Simulation summary

orthorhombic Al5CaNiPd in Imm2, neutral Ca-site vacancy (V(Ca)), 32-atom cell by r2SCAN+rVV10 => electronic DOS in a window of about ±0.4 eV centered on the Fermi energy 0.374 states/eV per atom
monoclinic Mo3Te8Ti in Cm by mBEEF => electronic DOS in a window of about ±0.4 eV centered on the Fermi energy 0.453 states/eV per atom